Calculated properties

B3LYP-D4/C-PCM with no outer waters predicts that aqueous [Si(C2H3O2)2(OH)2] (tetrahedral, singlet, ligand bound by 2 carboxyl O; ligand, in any protonation state: acetate) has an O-H bond distance (most positive H) of 0.970 Å, a zero-point energy of 343.7 kJ/mol and a Si coordination number of 4.
r2SCAN+rVV10 + transition-state theory with a kT/h prefactor predicts that a regular Si-O bond near the interface of SiO2 on the polar faces of 4H-SiC (0.1 Å into the amorphous SiO2 from interface 1, the Si face, (0001), of 4H-SiC against SiO2, total charge 0, reaction: Si-O + H2 → Si-H + H-O) (remark: one path at one site in one model; not checked against measurements) has a log10 of the backward rate constant in s⁻¹, including ZPE correction, at 125 °C of 4.8 and a log10 of the backward rate constant in s⁻¹, including ZPE correction, at 400 °C of 8.3.
RPBE//rev-vdW-DF2 predicts that the bond scission of adsorbed CH3NC(CH2)NCH3 that gives CH3NCNCH3* and CH2* on the Si-terminated (111) surface of CoSi2 (remark: not checked against measurements) has a reaction energy relative to isolated adsorbed species, without coadsorbate interactions of -0.19 eV.
rev-vdW-DF2 gives Mo(CO)6 on O-precovered Mo(110) (9.1 O/nm²) (1.75 nm² cell) a net charge of the adsorbed species by Bader analysis of -2.52 e, a ΔΦ_ads of 0.08 eV and a highest harmonic vibrational frequency of the adsorbate of 2065 1/cm.
DFT-r2SCAN predicts that an O atom (bonded to 1 In and 2 Ga; to 1 In, 2 Ga and 1 Zn without the defect; 3.32 Å from the defect) at an O vacancy (charge 0; the missing O was bonded to 1 In, 1 Ga and 2 Zn; nearest metals Zn at 1.8 Å, Ga at 1.9 Å, In at 2.0 Å, Zn at 2.5 Å and Zn at 3.7 Å) in amorphous InGaZnO4 (cooled at 270 K/ps) (remark: such values missed their lab check; a learned potential made the glass) has a ¹⁷O C_Q of 3.17 MHz and a quadrupolar asymmetry parameter ηQ of 0.43.
DFT-r2SCAN predicts that an In atom (with a share of the trapped electrons; neighbours O at 2.08, 2.13, 2.19, 2.29 and 2.42 Å; nearest metal In at 3.03 Å; 2.13 Å from the defect) at an O vacancy (charge 0; the missing O was bonded to 4 In; nearest metals In at 1.9 Å, In at 2.1 Å, In at 2.2 Å, In at 2.6 Å and In at 3.6 Å) in amorphous In-Ga-O with In:Ga = 2:1 (remark: such values missed their lab check, which had only other elements; a learned potential made the glass; it may ionize in a larger cell) has a C_Q(¹¹⁵In) of -187 MHz and a quadrupolar asymmetry parameter ηQ of 0.57.
ωB97X-D3(BJ) predicts that gaseous SiFClBrI⁻ (doublet, anion of: bromochlorofluoroiodosilane) has a ZPVE of 0.159 eV, a lowest normal-mode frequency (harmonic) of 63 1/cm and a highest harmonic frequency of 822 1/cm.
r2SCAN+rVV10 predicts that an M-phase (P21/c) ZrO2 (001) film with 6 layers of metal ions and vacuum on both sides (bare) (remark: not checked against measurements) has a mean nearest-neighbor cation–anion distance in cation layer 1 from the surface (two-face average) of 2.067 Å, a mean nearest-neighbor cation–anion distance in cation layer 2 from the surface (two-face average) of 2.129 Å and a mean nearest-neighbor cation–anion distance in cation layer 3 from the surface (two-face average) of 2.137 Å.
DFT-r2SCAN predicts that an O atom (bonded to 1 In, 1 Ga and 1 Zn; 3.46 Å from the defect) at interstitial H (charge -1; as H on metal; nearest metals Zn at 1.6 Å, Zn at 1.7 Å, In at 2.9 Å, In at 3.1 Å and Zn at 3.3 Å) in amorphous In-Ga-Zn-O (In:Ga:Zn = 2:1:3) (remark: not checked against measurements; a learned potential made the glass; usually not the lowest form at this charge; without the cell's charged background, about 0.2 eV higher per unit of positive charge; with the core hole its sign may differ) has an initial-state oxygen 1s core-electron binding energy minus its mean value in the film without defects of -0.62 eV and an O 1s binding energy shift in the initial-state approximation, relative to the same atom without the defect of -0.39 eV.
transition-state theory on RPBE//r2SCAN+rVV10 gives the reaction N-SiH2(NEt2)* + N → N-SiH(NEt2)* + NH (hydrogen abstraction by a radical; following N-H* + SiH2(NEt2)2 → N-SiH2(NEt2)* + HNEt2; the grafted Si is bonded to one NH of the surface) on (0001) face of β-Si3N4 bearing 6.0 NH2 and 6.0 NH per 100 Å² (1.50 nm² cell) (remark: not checked against measurements; the products lie above the transition state) a common logarithm of the reaction rate in s⁻¹ per open site under 1 Torr of reactant gas at 100 °C of 3.7, a common logarithm of the reaction rate in s⁻¹ per open site under 1 Torr of reactant gas at 200 °C of 4.0, a common logarithm of the reaction rate in s⁻¹ per open site under 1 Torr of reactant gas at 300 °C of 4.2 and a common logarithm of the reaction rate in s⁻¹ per open site under 1 Torr of reactant gas at 400 °C of 4.3.
DFT (LDA) gives La-doped rutile TiO2 with 1 La replacing Ti and 1 interstitial H per 8 formula units (lowest arrangement found, stress-free, space group P1, the ideal rutile cell's axes a ≤ b) (remark: the same calculation in r2SCAN+rVV10 missed its lab check; the rutile cell is partly reconstructed; undoped rutile TiO2 comes out much too soft) a frequency of the soft mode polarized along a of 231 1/cm, a soft-mode wavenumber along b of 231 1/cm, a soft TO mode frequency for E ∥ c of 126 1/cm, an a-axis soft-mode contribution normalized to the a-axis ionic dielectric constant of 0.15, a fraction of the b-axis ionic permittivity due to the soft mode of 0.18 and a soft-mode fraction of the ionic dielectric constant along c of 0.13.
ωB97M-V//r2SCAN+rVV10 gives the reaction C5H7O2* + H2 → Hacac + H* at a full inhibitor layer of acetylacetone (enol) (bound by Hacac + OH* → C5H7O2* + H2O; 3.1 per nm²) on amorphous Ta2O5 with 4.7 OH per nm² (1.27 nm² cell) (remark: r2SCAN+rVV10 missed its lab check on layers' densities and losses; one patch of a glass that a learned potential made; the slab has a lower form) an energy barrier with respect to the adsorbed state of 1.32 eV, a saddle-point energy relative to the isolated reactants of 1.20 eV, a ΔE_rxn (separated reactants → adsorbed products) of 1.12 eV, an E(separated products) − E(separated reactants) of 2.27 eV and a by-product desorption energy of 1.15 eV.
DFT-HSE06 gives the palladium interstitial in GaN (with the pure elements as reservoirs) (remark: a lower state may be missing; a hybrid suits this metal reservoir poorly; not checked against measurements) a formation energy (EF = Eg/2) of 6.02 eV, a favored charge state for the Fermi level at the gap center of 0.00 e, a ΔEf(q = +2) with the Fermi energy at the VBM of 4.12 eV, a ΔEf(q = +1) with the Fermi energy at the VBM of 4.92 eV and a ΔEf(q = 0) with the Fermi energy at the VBM of 6.02 eV.
PBE0-D3(BJ)/SMD//B3LYP-D4 predicts that Si–N bond scission by N(CH3)4⁺/OH⁻ in water for the Si(NH2)3-NHSiH3 cluster model of silicon nitride (3 further explicit waters, etchant at 1 mol/L, its parts already together, associative path) (remark: this method missed its lab check; ωB97M-V's Si-N barriers are far below those from measured etch rates) has an overall free-energy barrier ΔG‡ (25 °C, largest climb from the reactants or any earlier minimum) of 71.4 kJ/mol and a decadic logarithm of the Eyring–Polanyi rate per bond in s⁻¹ at 25 °C with the pre-formed etchant complex at 1 mol dm⁻³ of 0.3.
rev-vdW-DF2 gives CH4 on Si-terminated Mo5Si3(110) (remark: this method missed its lab check) an adsorption energy, with more negative values meaning stronger binding of -0.15 eV.
DFT-r2SCAN gives a Zn atom (bonded to 4 O; 2.72 Å from the defect) at an O vacancy holding one H (charge -1; as H on metal; the missing O was bonded to 2 In and 1 Ga; nearest metals In at 1.9 Å, Ga at 2.1 Å, In at 2.3 Å, Zn at 2.7 Å and Zn at 3.2 Å) in amorphous In-Ga-Zn-O (In:Ga:Zn = 2:1:1) (remark: not checked against measurements; a learned potential made the glass; it may ionize in a larger cell; metals trap two of the electrons, and in HSE06 such forms are almost never as stable as charge +1; without the cell's charged background, about 0.2 eV higher per unit of positive charge; with the core hole its sign may differ) an initial-state zinc 1s core-electron binding energy minus its mean value in the film without defects of -0.21 eV and a Zn 1s binding energy shift in the initial-state approximation, relative to the same atom without the defect of -0.20 eV.